Simulation summary

formula; symmetry; method; result
Rh2Pt3; I4/mmm, tetragonal; r²SCAN; "shear modulus μ 104 GPa; modulus of elasticity in tension 275 GPa; Poisson's ratio ν 0.33; volumetric mass density 17.8 g/cc; K 262 GPa; A_U 0.18"
K8HBr3Cl4; R-3m; r2SCAN+rVV10; "conduction-band density-of-states effective mass 0.65 m_0; effective density of states for electrons at T = 300 K 1.3e+19 cm^-3; CB1–CB2 separation 0.78 eV; hole effective mass 21 m_0; hole density-of-states effective mass 18 m_0; effective density of states at the valence band edge at 300 K 1.9e+21 cm^-3"
Sr2NiAs3; Fmmm, orthorhombic; r²SCAN; "Ni-site V_zz 4.41 ×10²¹ V/m²; asymmetry parameter of the electric field gradient at Ni 0.42; absolute value of eQV_zz/h at the nickel nucleus 17.3 MHz; highest-frequency Ni NQR line 8.89 MHz"
Na2ZnPo2; Ibam, orthorhombic; r2SCAN+SOC; "SOC-induced valence-band spin splitting 0.00 meV; spin-splitting parameter α of the valence band 0.00 eV Å; spin-orbit-induced spin splitting in the conduction band 0.00 meV; spin-splitting parameter α of the conduction band 0.00 eV Å"
Y2Mn4Zn3C3; C2/c, monoclinic; r²SCAN; "NN Mn–C separation 1.96 Å; NN Y–C separation 2.41 Å; nearest-neighbour Zn–Zn distance 2.68 Å"
C13H13N3O2S; P-1; r2SCAN+rVV10; "NN C–H separation 1.08 Å; NN C–O separation 1.21 Å; NN C–N separation 1.33 Å; nearest-neighbour C–C distance 1.39 Å; NN C–S separation 1.75 Å"
lithium trihydrogen selenite; Pc, monoclinic; r²SCAN; "elastic tensor component C11 64.2 GPa; elastic tensor component C12 12.1 GPa; elastic tensor component C13 11.9 GPa; elastic tensor component C22 44.8 GPa; elastic tensor component C23 23.5 GPa; elastic tensor component C33 66.2 GPa"
BaBi5; Immm; r2SCAN+rVV10; "imaginary part of the interband dielectric function at 3 eV 10; imaginary part of the interband dielectric function at 5 eV 5.0"
MgHfZrAg; P4mm; r²SCAN; "elastic tensor component C11 152 GPa; elastic tensor component C12 27.8 GPa; elastic tensor component C13 66.0 GPa; elastic tensor component C33 115 GPa; elastic tensor component C44 67.8 GPa; elastic tensor component C66 31.9 GPa"
Rb3CuPd2F9; C2/m; r²SCAN; "m_h* at 2° from [10−1] 0.76 m_0; hole mass along the b-axis 2.0 m_0; m_h* at 18° from [101] 2.5 m_0"
Ti4W2Ga3C3; C2/c, monoclinic; r²SCAN; "W-site V_zz 5.25 ×10²¹ V/m²; asymmetry parameter of the electric field gradient at W 0.49"
P4O8; C2/c; r2SCAN+rVV10; NN P–O separation 1.45 Å